First-principles data

amorphous SiO$_2$ with surface densities of 2.1 OSi(CH3)3 and 2.1 OH per nm², C atom (in C6H10; bonded to 2 C, and to Si of the surface) of reacted 3-hexyne (turned into C7H13 (with CH3 from the slab, on Si)), 0.69 nm⁻² coverage by r2SCAN ΔSCF on r2SCAN+rVV10 geometries (remark: not checked against measurements; one small patch, and a learned potential made the glass; the surface is metastable, as it has a lower form; other products may be lower) => core-level C 1s binding-energy shift (relative to C bonded to 2 C in gaseous hexyne) -1.52 eV, initial-state part of the C 1s shift (relative to C bonded to 2 C in gaseous hexyne) -0.23 eV, final-state (screening) part of the C 1s shift (relative to C bonded to 2 C in gaseous hexyne) -1.29 eV